With r2SCAN+rVV10, we obtain for CsTl2AcBr6 (R3) an n-type DOS effective mass of 4.0 mₑ, a NC (300 K) of 2e+20 cm^-3, a splitting between the lowest and second-lowest conduction bands of 0.16 eV, an effective mass of a hole (m*h) of 1.5 mₑ, an effective hole mass for density of states calculations of 1.4 mₑ and an effective valence band density of states (300 K) of 3.9e+19 cm^-3.